Q: What does DFT (PBEsol) give for the (010) surface of Al3 Ni7 in C2/m (thickness t = 5.4 Å)?
A: The density of states within about 0.2 eV of the Fermi energy is 0.886 states/eV per atom.

Task: estimate the rVV10 result for a sulfur-on-selenium substitution (S_Se) (site 2 of 5) in Hf1 Se10 Sn4 in P-3m1 (doped with 2.5% sulfur).
Answer: computed maximum gap around the Fermi energy 0.286 eV and computed occupied-unoccupied gap 0.286 eV

Task: estimate the DFT (r2SCAN) result for the (100) surface of Hf2ZrN in Pnna (11.1 Å film).
Answer: average nearest-neighbor distance 2.185 Å, distance between the top and bottom atomic planes of the slab 9.912 Å and shortest interatomic contact 2.042 Å

Q: What does WC give for a neutral aluminum-on-copper antisite (Al_Cu) in L21 ScCu2Al (32-atom supercell, elemental reference states) (remark: doubtful: it includes the strain energy of another functional's geometry)?
A: The defect formation energy is 0.23 eV.

Q: What does DFT (PBEsol) give for an antimony-on-sulfur substitution (Sb_S) (site 1 of 3) in α′-Ga2S3 in Cc (1 out of 24)?
A: The cell spin magnetic moment is 0.996 μB and the maximum spin magnetic moment on a single atom is 0.247 μB.

Task: estimate the DFT (r2SCAN) result for the (110) surface of Co2 Mg1 V1 in P4/mmm (thickness t = 4.0 Å) (remark: doubtful).
Answer: specific surface energy 1.97 J/m²

Q: What does DFT (r2SCAN) give for the (11-20) surface of Ba3 Sr1 in P-6m2 (thickness t = 8.6 Å)?
A: The specific surface energy is 0.33 J/m².

Q: What does DFT (LDA) give for the (110) surface of Cd1 Zr1 in P4/nmm (thickness t = 8.7 Å)?
A: The work function is 3.97 eV.

Task: estimate the hybrid DFT (HSE06) result for Ge1 N2 Sc8 Sn3 in Amm2.
Answer: density of states within about 0.4 eV of the Fermi energy 0.572 states/eV per atom

Q: What does M05 give for a neutral aluminum vacancy (V_Al) (next to 4 P) in Al3 Ga1 P3 Sb1 in P3m1 (32 atoms per supercell)?
A: The computed occupied-unoccupied gap is 0.000 eV.

Task: estimate the OFR2 result for Te substituting for S (next to 3 Sn) in VSn3S8 in R-3m (1 in 16).
Answer: density of states within about 0.4 eV of the Fermi energy 0.352 states/eV per atom, spin polarisation of the electronic states near the Fermi level 41.45 %, cell spin magnetic moment 1.973 μB and maximum spin magnetic moment on a single atom 1.258 μB

Q: What does r2SCAN+SOC give for Au1 Sb1 Sn2 in R-3m (remark: doubtful: it includes the strain energy of another functional's geometry)?
A: The ΔHf is -0.03 eV atom⁻¹.

Task: estimate the r2SCAN+rVV10 result for a neutral Se vacancy (site 2 of 5) in Ta2Mo2Se5Te3 in P3m1 (36-atom cell).
Answer: density of states within about 0.4 eV of the Fermi energy 0.274 states/eV per atom, spin polarisation of the electronic states near the Fermi level -20.73 %, cell spin magnetic moment 5.019 μB and maximum spin magnetic moment on a single atom 0.465 μB

Task: estimate the rVV10 result for a chlorine-on-selenium substitution (Cl_Se) (site 2 of 4) in Se2 Ta1 Te2 W1 in P3m1 (1 out of 12).
Answer: density of states within about 0.4 eV of the Fermi energy 0.434 states/eV per atom

Q: What does r2SCAN+rVV10 give for Cl1 Cs2 Cu1 I5 Mn1 in Fmm2 (remark: doubtful)?
A: The volume per atom is 35.8 Å3/atom.

Q: What does DFT (r2SCAN) give for Si substituting for Ga in In2GaTe3 in P-3m1 (1 in 4)?
A: The cell parameter a is 4.341 Å, the unit-cell edge length c is 10.52 Å, the doped-site bond distance d_avg, averaged over the 6 nearest neighbours is 2.943 Å and the lattice volume change on a per-atom basis is -0.419 %.

Q: What does DFT (r2SCAN) give for a cobalt-on-silicon substitution (Co_Si) in Ir2 Si1 in Pnma (1 out of 8)?
A: The density of states within about 0.4 eV of the Fermi energy is 0.516 states/eV per atom, the spin polarisation of the electronic states near the Fermi level is -5.02 %, the cell spin magnetic moment is 3.218 μB and the maximum spin magnetic moment on a single atom is 2.187 μB.

Task: estimate the r2SCAN+rVV10 result for B1 Fe1 Ir1 in Fdd2 (remark: doubtful: it includes the strain energy of another functional's geometry).
Answer: ΔHf -0.17 eV atom⁻¹

Task: estimate the MS-PBEl result for Al5AsSb4 in Imm2.
Answer: computed energy gap 1.28 eV

Q: What does hybrid DFT (HSE06) give for a tin-on-lead substitution (Sn_Pb) in rock salt PbS (doped with 12.5% tin) (remark: doubtful: the cell, or its vacuum, may be too small for this result)?
A: The computed maximum gap around the Fermi energy is 0.382 eV and the computed occupied-unoccupied gap is 0.382 eV.
Experimentally, undoped PbS (galena, Fm-3m) has a band gap of 0.4 eV.

Q: What does DFT (PBEsol) give for Ni2Sn3 in R-3c (remark: doubtful: the cell is unstable against strain in DFT)?
A: The single-crystal elastic constant C11 is 81.62 GPa, the single-crystal elastic constant C12 is 122.2 GPa, the single-crystal elastic constant C13 is 89.97 GPa, the single-crystal elastic constant C33 is 126.4 GPa and the single-crystal elastic constant C44 is 32.79 GPa.

Task: estimate the DFT (PBEsol) result for Nb1 Pd1 Ti1 Zn1 in P4mm.
Answer: ΔHf -0.30 eV atom⁻¹

Q: What does r2SCAN+D3(BJ) give for the (10-10) surface of Al3 Cu1 Ge2 Mg3 in P-62m (thickness t = 11.6 Å)?
A: The specific surface energy is 1.07 J/m².

Task: estimate the DFT (PBEsol) result for a gadolinium-on-yttrium substitution (Gd_Y) in La1 Ru2 Si2 Y1 in P4mm (1 out of 4).
Answer: density of states within about 0.4 eV of the Fermi energy 0.681 states/eV per atom, spin polarisation of the electronic states near the Fermi level -1.93 %, cell spin magnetic moment 7.338 μB and maximum spin magnetic moment on a single atom 7.021 μB